tetragonal Al6PAs3Sb2 [P-4m2] | DFT (LDA) | hole mass (harmonic mean over directions) 0.221 m_e
monoclinic TiIn2Cl6 [C2/m] | LMBJ (remark: doubtful) | hole mass (harmonic mean over directions) 0.858 m_e
RbScTeSe [P1] | DFT-PBEsol | hole mass (harmonic mean over directions) 0.334 m_e | shear modulus (Hill average) 21.76 GPa | Young's modulus (Hill average) 54.40 GPa | highest zone-centre vibration of the computed cell 252.6 cm⁻¹ | energy of mixing from RbScTe2 and RbScSe2 in the R-3m structure 15.48 meV/atom | Poisson's ratio (Hill average) 0.250
YZrTaO6 [P42nm] | DFT-PBEsol | hole mass (harmonic mean over directions) 2.296 m_e | shear modulus (Hill average) 86.21 GPa | Young's modulus (Hill average) 226.1 GPa | elastic constant C11 246.6 GPa | elastic constant C12 176.7 GPa
monoclinic ZnCd2MgO4 [Cm] | DFT-PBEsol | hole mass (harmonic mean over directions) 0.306 m_e | shear modulus (Hill average) 27.20 GPa | Young's modulus (Hill average) 75.68 GPa | Poisson's ratio (Hill average) 0.391 | longitudinal speed of sound in a polycrystal 5.161 km/s | transverse speed of sound in a polycrystal 2.183 km/s
monoclinic Sr6Sb2AsBr3 [C2/m] | mTASK | hole mass (harmonic mean over directions) 0.878 m_e
rhombohedral Ta2Ca2BaO8 [R3m] | r2SCAN+D3(BJ) (remark: doubtful) | hole mass (harmonic mean over directions) 2.789 m_e
monoclinic SnAg2STeSe [Cc] | DFT (r2SCAN) (remark: doubtful: the gap is so narrow that the bands may be inverted) | hole mass (harmonic mean over directions) 1.058 m_e
tetragonal WCd3N4 [I-42m] | EV93 (remark: doubtful) | hole mass (harmonic mean over directions) 1.674 m_e
rhombohedral AuCa2N [R3m] | DFT-PBEsol (remark: doubtful: two programs disagree under PBEsol) | hole mass (harmonic mean over directions) 2.827 m_e
orthorhombic GaIn4PAs4 [Imm2] | r2SCAN+SOC (remark: doubtful: the gap is so narrow that the bands may be inverted) | hole mass (harmonic mean over directions) 0.047 m_e
monoclinic CdLi2GeSe2Te2 [C2] | vdW-DF3-opt2 | hole mass (harmonic mean over directions) 0.442 m_e